Calculated properties

formula & symmetry & method & result \\
\hline
hexagonal GdHI$_2$ & P6$_3$/mmc & r²SCAN+rVV10 & nearest neighbours (Gd–H) 2.32 Å; nearest neighbours (Gd–I) 3.15 Å \\
orthorhombic LaAl & Pbcm & r²SCAN & nearest neighbours (Al–Al) 2.76 Å; nearest neighbours (La–Al) 3.23 Å \\
orthorhombic BaNi$_2$Ge & Pmmn & r²SCAN & nearest neighbours (Ni–Ge) 2.40 Å; nearest neighbours (Ba–Ni) 3.08 Å \\
tetragonal Ca$_2$Sc$_2$Bi$_2$As & I4/mmm & r²SCAN+rVV10 & nearest neighbours (Sc–As) 2.50 Å; nearest neighbours (Ca–As) 2.84 Å; nearest neighbours (Ca–Bi) 3.20 Å \\